Calculated properties

RPA@PBEsol//r²SCAN+rVV10 predicts that the reaction HF(g) → HF(surface, split or whole) on rearranged form of bare monoclinic ZrO2(001), after adsorbing 2.8 HF per nm² (1.07 nm² cell) (remark: not checked against measurements; a rebuilt layer, which a real surface needn't reach) has a cumulative average reaction energy up to this coverage, starting from zero of -2.19 eV. optB86b-vdW on r²SCAN geometries predicts that Pd on Nb's site in Nb [Im-3m] (remark: not checked against measurements) has a solution energy of Pd relative to bulk Pd of -0.87 eV. G0W0@ωB97X-D3(BJ)//ωB97X-D3(BJ) predicts that gaseous C2F5COF (name: pentafluoropropionyl fluoride) (remark: not checked against measurements) has an ionization energy of occupied level 11, counted from the highest, degenerate levels grouped of 20.6 eV, an ionization energy of occupied level 12, counted from the highest, degenerate levels grouped of 21.6 eV, an ionization energy of occupied level 13, counted from the highest, degenerate levels grouped of 21.8 eV, an ionization energy of occupied level 14, counted from the highest, degenerate levels grouped of 22.8 eV, an ionization energy of occupied level 15, counted from the highest, degenerate levels grouped of 24.4 eV and an ionization energy of occupied level 16, counted from the highest, degenerate levels grouped of 26.9 eV. DFT-HSE06 gives In substituting for Hf in HfO₂ [Pca2₁, no. 29] (charge +1, spin 1, about C1 symmetry, nucleus: In with 7 O at 2.06 to 2.44 Å, part of the defect, 2.33 Å from the atom with the most spin) (remark: a lower, rearranged state exists; the electron may be partly the host's own) a ¹¹⁵In nuclear quadrupole coupling constant of -185 MHz, an EFG asymmetry parameter η of 0.89, a ∫(ρ↑ − ρ↓) dV over the atom's Voronoi cell of -0.002 electrons, a s-projected spin magnetization within the atom's PAW sphere of -0.007 electrons, a p-orbital spin population in the atom's PAW sphere of -0.004 electrons and a Nd↑ − Nd↓ in the atom's PAW sphere of 0.005 electrons. DFT-r2SCAN gives an O atom (bonded to 1 In and 3 Zn; 3.23 Å from the defect) at an O vacancy (charge 0; the missing O was bonded to 1 In and 2 Zn; nearest metals Zn at 1.6 Å, Zn at 1.6 Å, In at 1.8 Å, In at 3.1 Å and In at 3.6 Å) in amorphous oxide of In and Zn in the atomic ratio 5:1 (remark: not checked against measurements; a learned potential made the glass; with the core hole its sign may differ) an O 1s XPS binding energy shift (initial-state approximation) referenced to the mean of all O sites in the defect-free film of 0.09 eV and an initial-state oxygen 1s core-electron binding energy minus that of the same atom without the defect of 0.07 eV. r²SCAN+rVV10 predicts that the band of the bend of CH bonded to two C and Mo (mixed with the bend of CH bonded to two C and two Mo; the 3rd highest in wavenumber of 6 such; 2 modes per cell) at the reacting site after the step aniline → NHPh* + H* (aniline dissociates at a bond to H) on uncovered (110) face of molybdenum (1.1 nm² cell) (remark: not checked against measurements; the product may have lower forms) has an IR intensity per cell with the field normal to the surface of 0.2 km/mol. r²SCAN on HSE06 geometries predicts that Mn substituting for Ga next to a vacant N site in GaN (charge +1, spin 2, about Cs symmetry, nucleus: Ga with 4 N at 1.94 to 1.98 Å, 3.19 Å from the atom with the most spin, mean of 2 alike) (remark: the isotropic part lacks core polarization; in a test radical the isotropic part was over 25% off the all-electron value) has an isotropic hyperfine parameter a(⁶⁹Ga) of 20.0 MHz and a ⁶⁹Ga anisotropic hyperfine parameter b (A∥ = a + 2b) of 1.30 MHz. DFT-r2SCAN predicts that Ti_Al near the a-Al₂O₃/a-InGaZnO₄ interface (1.3 Å into the amorphous Al2O3 from interface 1) (remark: one site in one model; shallow levels aren't counted) has a Fermi-level-independent charge state in the band gap of amorphous InGaZnO₄ of 1 e. DFT-r2SCAN gives Zr substituting for Si next to a vacant Si site in α-quartz SiO₂ [P3₂21, no. 154] (net spin 0 μB at charge 0 and 1 μB at charge -1) (remark: a lower electronic state was found; the carrier changes its orbital on the way; one vibration describes it poorly; such barriers missed their lab check, and real ones can be far lower) a ΔEb for hole capture, q = -1 (classical, from potential energy curves along the configuration coordinate) of 0.00 eV. r²SCAN-D4//ωB97X-D3(BJ) gives the product complex of the gas-phase oxygen transfer Rh(MeCp) + N2O → RhO(MeCp) + N2 (triplet) (remark: not checked against measurements) a 298 K enthalpy referenced to the isolated reactants of -284.5 kJ/mol. DD-PBE0 on HSE06 geometries predicts that Li on Al's site next to Sc on Al's site in wurtzite AlN [P63mc] (charge +1, spin 3/2, about Cs symmetry, nucleus: Al with 4 N at 1.87 to 1.89 Å, 3.81 Å from the atom with the most spin, mean of 2 alike) (remark: the isotropic part lacks core polarization) has an isotropic ²⁷Al HFCC of -8.60 MHz and a ²⁷Al dipolar hyperfine coupling b (A∥ = a_iso + 2b) of 0.37 MHz. HSE06 on r²SCAN geometries gives an O atom (of a hydroxyl; neighbours Ga at 1.93 Å (which has 4 O), Zn at 2.18 Å (3 O), Ga at 2.23 Å (5 O); H at 1.008 Å; 1.01 Å from the defect) at interstitial H (charge -1; as a hydroxyl; nearest metals Ga at 2.4 Å, Ga at 2.6 Å, Zn at 2.6 Å, Ga at 2.7 Å and Zn at 2.9 Å) in amorphous oxide of Ga and Zn in the atomic ratio 5:1 (remark: such values missed their lab check; a learned potential made the glass; metals trap two of the electrons; includes a lasting rearrangement of the glass) an oxygen-17 quadrupolar coupling C_Q of -3.86 MHz and an EFG asymmetry parameter η of 0.41. r²SCAN (VASP) gives Au_i at the (111) ESF in Si [Fd3̄m, no. 227] (charge +1, relative to its lowest site in the bulk) (remark: not checked against measurements) an E_site at d = 12.9 Å from the fault center (next to 4 Si) of 0.175 eV and an E_site at d = 15.4 Å from the fault center (next to 10 Si) of 0.176 eV. HISS gives a vacancy of N in BN [F-43m] (net spin 0 μB at charge +1 and 1 μB at charge 0) (remark: such barriers missed their lab check, and real ones can be far lower) an activation barrier for capture of an electron at charge +1, Marcus model of 0.06 eV. r²SCAN+rVV10 on rescaled rev-vdW-DF2 geometries gives outward migration of atomic carbon at the silicon-terminated (110) surface of Mo₃Si (1.5 C atoms/nm², from its most stable site 2.15 to 4.3 Å deep to that up to 2.15 Å deep) (remark: not checked against measurements; not the effective barrier, as the route passes a lower minimum that would trap the atom) a transition-state energy relative to the initial state, excluding zero-point energy of 0.36 eV. DFT-r2SCAN gives a Ga atom (bonded to 4 O; 3.51 Å from the defect) at an O vacancy holding one H (charge -1; as H on metal; the missing O was bonded to 4 Zn; nearest metals Zn at 1.9 Å, Zn at 2.0 Å, Zn at 2.1 Å, Zn at 2.2 Å and Zn at 3.4 Å) in amorphous Ga-Zn oxide (Ga:Zn = 1:5) (remark: not checked against measurements; a learned potential made the glass; it may ionize in a larger cell; metals trap two of the electrons, and in HSE06 such forms are almost never as stable as charge +1; without the cell's charged background, about 0.2 eV higher per unit of positive charge; with the core hole its sign may differ) a Ga 1s XPS binding energy shift (initial-state approximation) referenced to the mean of all Ga sites in the defect-free film of -0.35 eV and an initial-state gallium 1s core-electron binding energy minus that of the same atom without the defect of -0.05 eV. DFT-r2SCAN gives an O atom (bonded to 2 In and 2 Ga at 1.99 to 2.14 Å) in amorphous In-Ga oxide (In:Ga = 3:1) (defect-free, quenched sample 8) (remark: such values missed their lab check; a learned potential made the glass) an oxygen-17 quadrupolar coupling C_Q of -0.89 MHz and an EFG asymmetry parameter η of 0.46. RPBE on rescaled r²SCAN geometries gives (111) cleavage through a layer of substitutional Bi on Cu sites in Cu [Fm3̄m, no. 225] (9.04 Bi per nm² or 1 per 2 primitive cells of the plane, neutral cell, cut between atomic planes 2.06 Å apart) (remark: the same calculation in r2SCAN missed its lab check; the guests by themselves already part the crystal) a change in relaxed work of separation per Bi atom (bulk-to-surface segregation energy, negative if embrittling) of -1.20 eV and a relative change in relaxed W_sep vs. the pure crystal of -73.9 %. RPBE//rev-vdW-DF2 predicts that NH₃* dissociation to NH₂* and H* on Rh(211) with 1.7 preadsorbed methylcyclopentadienyl groups per nm² (1.78 nm² cell) (remark: the layer has a lower arrangement that the search missed) has an Ea from the adsorbed reactant of 1.36 eV and an ETS − E(separately adsorbed products) of 1.81 eV. rev-vdW-DF2 predicts that the reaction Hf(CH3O)(MeCp)2(CH3)* → Hf(CH3O)(MeCp)2(CH2)* + H* on Hf/N-terminated HfN(100) (remark: this method puts whole depositions too far uphill) has a ΔrE for separately adsorbed species of 0.09 eV. r²SCAN + T-matrix and Boltzmann transport gives substitutional La in diamond (C) (neutral, 1 unpaired electron, 1e20 defects/cm³) (remark: this method missed its lab check; leaves out scattering by the defect's spin or reorientation; rough, as its electronic state depends on the k-points; the force constants are rough) a κL (300 K, defect mass perturbation only) of 512 W m-1 K-1 and a lattice thermal conductivity at room temperature with defect scattering from force-constant changes only of 580 W m-1 K-1. PBEsol ΔSCF on r²SCAN+rVV10 geometries predicts that a surface Zn atom (bonded to 3 O, and to C of the adsorbate; 1.0 Å below the adsorbate-free surface's top heavy atom) beside reacted AlEt3 (split into C4H10Al (on O) and C2H5 (on Zn)) on hydroxylated wurtzite ZnO(0001), with 5.6 bridging OH per nm² (coverage 0.92 per nm²) (remark: its lab check passed, but had no case like this; the slab has an unscreened polarization field; the slab's own field lowers the top's lines by roughly 0.2 eV against the substrate's; other products may be lower) has a Zn 2p3/2 core-level shift with respect to the substrate line of -0.31 eV. HSE06 on r²SCAN geometries gives substitutionally In-doped w-CdSe (P6₃mc), In_Cd at 2.78% site fraction of the Cd sublattice, 4.9×10²⁰ cm⁻³ (periodic array of neutral dopants, at the undoped r2SCAN+rVV10 lattice, no spin-orbit coupling) (remark: this method missed its lab check) a calculated electron-induced band gap change in the pristine host (jellium model, equal carrier density) of -0.058 eV, an optical bandgap increase of the undoped host with as many excess electrons in a homogeneous neutralizing background of 1.222 eV, an optical mass m_opt with the donors replaced by host atoms and jellium at the same free-electron count of 0.312 m_0 and an unscreened ωp of the jellium-compensated pristine host at equal electron concentration of 1.47 eV. DFT-HSE06 gives Ir substituting for Ti in rutile TiO₂ [P4₂/mnm, no. 136] (charge +1, spin 1, about D2h symmetry, nucleus: Ti with 6 O at 1.88 to 2.05 Å, 3.61 Å from the atom with the most spin, mean of 4 alike) (remark: hardly checked against measurements for such a metal) a smallest-magnitude principal value of the ⁴⁷Ti hyperfine tensor of 0.03 MHz, a principal value of A(⁴⁷Ti) with the second-largest magnitude of 0.07 MHz, a ⁴⁷Ti hyperfine matrix eigenvalue with the largest absolute value of -0.78 MHz and a core spin-polarisation contribution to the ⁴⁷Ti Fermi contact term of 0.08 MHz.